compound	space group	functional	result
beta-MoB	No. 63	r²SCAN	maximum distance from B to its first-shell neighbors 1.846 Å
intermetallic ZrWIr6	No. 187	HISS+SOC	volume 14.6 A^3/atom